crystal  system  functional  remark  initial-state O 1s binding-energy shift (relative to its element's mean in the defect-free film) [eV]  initial-state O 1s binding-energy shift (relative to the same atom without the defect) [eV]
amorphous In-Ga-Zn-O (In:Ga:Zn = 2:1:1)  O atom (bonded to 2 In, 1 Ga and 1 Zn; 3.55 Å from the defect) at interstitial H (charge -1; as a hydroxyl; nearest metals Zn at 2.5 Å, Ga at 2.8 Å, In at 2.8 Å, In at 3.0 Å and In at 3.0 Å)  r2SCAN meta-GGA  not checked against measurements; a learned potential made the glass; it may ionize in a larger cell; metals trap two of the electrons, and in HSE06 such forms are almost never as stable as charge +1; without the cell's charged background, about 0.2 eV higher per unit of positive charge; with the core hole its sign may differ  0.41  0.03
a-InGaZnO4  O atom (bonded to 1 In, 1 Ga and 1 Zn; 3.49 Å from the defect) at interstitial H (charge -1; as a hydroxyl; nearest metals Ga at 2.5 Å, Zn at 2.7 Å, In at 3.0 Å, In at 3.2 Å and Zn at 3.6 Å)  r2SCAN meta-GGA  not checked against measurements; a learned potential made the glass; metals trap two of the electrons, and in HSE06 such forms are almost never as stable as charge +1; includes a lasting rearrangement of the glass; without the cell's charged background, about 0.2 eV higher per unit of positive charge; with the core hole its sign may differ  -0.02  -0.16
amorphous In-Ga-O with In:Ga = 1:1  O atom (neighbours In at 2.16 Å (which has 6 O), In at 2.16 Å (6 O), In at 2.22 Å (5 O), In at 2.32 Å (4 O); 3.7 Å from the defect) at an O vacancy (charge 0; the missing O was bonded to 4 In; nearest metals In at 1.7 Å, In at 2.1 Å, In at 2.5 Å, In at 2.6 Å and Ga at 3.8 Å)  r2SCAN meta-GGA  not checked against measurements; a learned potential made the glass; includes a lasting rearrangement of the glass; with the core hole its sign may differ  0.16  0.41
amorphous In-Ga-Zn-O (In:Ga:Zn = 2:1:3)  O atom (bonded to 2 In and 1 Ga; 3.77 Å from the defect) at interstitial H (charge +1; as a hydroxyl; nearest metals Zn at 2.4 Å, Zn at 2.4 Å, In at 2.7 Å, In at 2.8 Å and In at 2.8 Å)  r2SCAN meta-GGA  not checked against measurements; a learned potential made the glass; without the cell's charged background, about 0.2 eV higher per unit of positive charge; with the core hole its sign may differ  0.53  0.46